Computed values

[HSE06 (partly with r2SCAN force constants) + T-matrix and Boltzmann transport] aluminum nitride, interstitial Mg atom (Mg(i)), neutral, 1e20 defects/cm³, averaged over directions (remark: the same calculation in r2SCAN missed its lab check): lattice thermal conductivity κL at 200 K = 185 W m-1 K-1, lattice thermal conductivity κL at 400 K = 96.0 W m-1 K-1, lattice thermal conductivity κL at 600 K = 69.8 W m-1 K-1
[r2SCAN + T-matrix and Boltzmann transport] β-silicon nitride, N-site Se (Se(N)), 2c (on the threefold axis) N site, charge -1, no free-carrier scattering, 1e20 defects/cm³, averaged over directions (remark: this method missed its lab check on dopants that give free carriers; the defect's scattering is probably a little low; may not be converged in the phonon mesh; this method makes the pure crystal's conductivity far too high): lattice thermal conductivity κL at 200 K = 104 W m-1 K-1, lattice thermal conductivity κL at 400 K = 59.2 W m-1 K-1, lattice thermal conductivity κL at 600 K = 43.5 W m-1 K-1